Computed values

With r2SCAN+rVV10, we obtain for Cs2NiI4 (P4/mmm) a density of 4.07 g/cm³, an energy above competing phases of 150 meV/atom and a cohesive energy of 2.78 eV/atom.